Calculated properties

[HSE06] Ge4STe2Se, 2D sheet (remark: doubtful: it includes the strain energy of another functional's geometry): enthalpy of mixing from the two-dimensional end members Ge4SSe3 and Ge4STe3 of the same structure type = 3.577 meV atom⁻¹
[LDA] Ge4STeSe2, 2D sheet (remark: doubtful: it includes the strain energy of another functional's geometry): enthalpy of mixing from the two-dimensional end members Ge4SSe3 and Ge4STe3 of the same structure type = 12.82 meV atom⁻¹